{"compound": "diffusion of the substitutional Sn–V_Al complex along the [1-10]-axis Σ3 (111) symmetric tilt grain boundary of IrAl (CsCl type)", "method": "DFT (r2SCAN)", "remark": "not checked against measurements", "energy of the defect at the boundary minus that of the same defect in bulk IrAl [eV]": -0.41}